With PET-OMat-S (machine-learned potential), we obtain for the (10-11) face of CaPt6B2 [No. 191] (3.6 Å thin film) a surface energy γ of 1.5 J/m².
With PBEsol, we obtain for the (11-20) surface of Co3Cu4 [R3m] (3.7 Å film) a surface energy γ of 2.3 J/m².
With optB88-vdW, we obtain for the (100) surface of AuSn5Sb4 [I4/mmm] (6.4 Å film) (remark: doubtful: it includes the strain energy of another functional's geometry) a surface energy γ of 0.5 J/m².
With r²SCAN, we obtain for the (100) face of PdAuAgIn [No. 119] (10.4 Å thin film) a surface energy γ of 1.0 J/m².
Calculations on the (110) surface of RhGa4 [P-421c] (10.5 Å film) with BLYP (remark: doubtful: the cells may differ in a second way, such as a distortion that only some of them made, so their differences needn't come from the stated change) yield a surface energy γ of 0.0 J/m².
With HSE06, we obtain for the (001) surface of MgHf5Ir6 [Immm] (19.6 Å film) (remark: doubtful: it includes the strain energy of another functional's geometry) a surface energy γ of 2.2 J/m².
With r²SCAN, we obtain for the (110) surface of MgScRhPd [F-43m] (6.7 Å film) a surface energy γ of 1.5 J/m².
With r²SCAN, we obtain for the (100) face of W5Ag2 [No. 12] (9.2 Å thin film) a surface energy γ of 1.6 J/m².